{"formula": "Ge(001)-(2×1) with no spectator adsorbates around the reaction site", "case": "reaction PHC(CH3)3* → PC(CH3)3* + H* (decomposition of an adsorbed fragment; the group's H moves to a surface Ge atom that is three or more bonds from its site, and its P atom bonds to a surface Ge atom that is two bonds from its site) at the two atoms of one dimer (Ge-PHC(CH3)3 and Ge-H), 2.56 nm² slab cell", "xc": "transition-state theory on RPBE//r2SCAN+rVV10", "remark": "r2SCAN+rVV10 missed its lab check on barriers", "log10 of the rate constant in s⁻¹ at 300 °C": 3.4, "log10 of the rate constant in s⁻¹ at 400 °C": 4.8, "log10 of the rate constant in s⁻¹ at 500 °C": 5.9}
{"formula": "hydroxylated α-quartz SiO2(10-10) with 7.6 vicinal silanols nm⁻²", "case": "etch step (*O)3SiF + HF(g) + HF(g) → (*O)2SiF2 + *OH + HF(g) (HF breaking the Si-O back bond, with a second HF as the proton's relay), periodic slab with a lateral area of 1.31 nm²", "xc": "transition-state theory on HSE06-D3(BJ)//r2SCAN+rVV10 with a CCSD(T) cluster correction", "remark": "r2SCAN+rVV10 missed its lab check on barriers; a lower path may exist; the reference surface relaxed to a lower form", "log₁₀[k(25 °C)/s⁻¹] for reaction from the adsorbed complex": -30.5, "log₁₀[k(250 °C)/s⁻¹] for reaction from the adsorbed complex": -12.4, "log₁₀[k(600 °C)/s⁻¹] for reaction from the adsorbed complex": -2.8}
{"formula": "hydroxylated α-Al2O3(0001) surface bearing 15.3 bridging OH per nm²", "case": "reaction O-H* + (O)2GaMe* → (O)3Ga* + CH4 (later ligand exchange; following O-H* + GaMe3 → O-GaMe2* + CH4 and then O-H* + O-GaMe2* → (O)2GaMe* + CH4; the grafted Ga is bonded to two O and one OH of the surface), periodic cell with a 1.37 nm² cross section", "xc": "transition-state theory on rev-vdW-DF2//r2SCAN+rVV10", "remark": "r2SCAN+rVV10 missed its lab check on barriers", "log₁₀(k/s⁻¹) for barrier crossing at 100 °C": -6.5, "log₁₀(k/s⁻¹) for barrier crossing at 200 °C": -2.4, "log₁₀(k/s⁻¹) for barrier crossing at 300 °C": 0.3, "log₁₀(k/s⁻¹) for barrier crossing at 400 °C": 2.2}
{"formula": "β-Si3N4(0001) with 6.0 NH2 and 6.0 NH per nm²", "case": "reaction N-H* + Ga(NMe2)3 → N-Ga(NMe2)2* + HNMe2 (first ligand exchange), 1.50 nm² cell", "xc": "transition-state theory on r2SCAN+rVV10", "remark": "this method missed its lab check on barriers; the products lie above the transition state", "log10(k_f/s⁻¹) at 100 °C starting from the adsorbed pre-reaction complex": 5.9, "log10(k_f/s⁻¹) at 200 °C starting from the adsorbed pre-reaction complex": 7.3, "log10(k_f/s⁻¹) at 300 °C starting from the adsorbed pre-reaction complex": 8.3, "log10(k_f/s⁻¹) at 400 °C starting from the adsorbed pre-reaction complex": 9.0}